Q: What does r²SCAN give for a Ga atom (bonded to 5 O; 3.08 Å from the defect) at interstitial H (charge -1; as a hydroxyl; nearest metals Ga at 2.6 Å, Ga at 2.6 Å, In at 2.8 Å, Ga at 3.1 Å and Ga at 3.1 Å) in a-InGaO (In:Ga = 1:5) (remark: such values missed their lab check; a learned potential made the glass; metals trap two of the electrons, and in HSE06 such forms are almost never as stable as charge +1)?
A: The quadrupole coupling C_Q of ⁷¹Ga is 17.3 MHz and the field-gradient asymmetry η is 0.38.

Task: estimate the HSE06 result for vacancy-compensated Cd-doped Pca2₁ ZrO2, Cd on 3.12% of cation sites and vacancies on 1.56% of O sites (stress-free, one quasi-random Zr31CdO63 cell, single domain, axis 1 the long one and 3 along the polarization as counted from fluorite) (remark: not checked against measurements).
Answer: elastic constant C44 83 GPa, elastic constant C55 75 GPa and elastic constant C66 111 GPa